compound, case, functional, remark, result
the reaction PhEt* → cyclo[C(CH2CH2)CHCHCHCHCH]* + H* on Ru(10-15), PhEt: ethylbenzene, harmonic transition-state theory on rev-vdW-DF2, this method missed its lab check on barriers, "base-10 logarithm of the forward reaction rate constant in s⁻¹ at 200 °C 9.5; base-10 logarithm of the forward reaction rate constant in s⁻¹ at 300 °C 10.0; base-10 logarithm of the forward reaction rate constant in s⁻¹ at 400 °C 10.3; lg(k_rev/s⁻¹) at 300 °C, site-normalised, unit coverages 6.5; log10 of the reactive sticking coefficient at 300 °C 0.0"
Zn(C2H5)2(a) → Zn(C2H5)(a) + C2H5(a) on fluorine-precovered molybdenum (110) at 10.7 F nm⁻², supercell area of 1.12 nm², harmonic transition-state theory on optB88-vdW//rev-vdW-DF2, "the same calculation in rev-vdW-DF2 missed its lab check on clean surfaces' barriers; the layer rearranges into a higher form than its reference, and a lower one may exist; an adsorbed state may be short-lived; the layer has a lower arrangement that the search missed; no saddle, as the path falls straight to the products; may be too fast, as any rise to the separated fragments isn't counted", base-10 logarithm of the forward reaction rate constant in s⁻¹ at 200 °C 11.2; base-10 logarithm of the forward reaction rate constant in s⁻¹ at 300 °C 11.4; base-10 logarithm of the forward reaction rate constant in s⁻¹ at 400 °C 11.6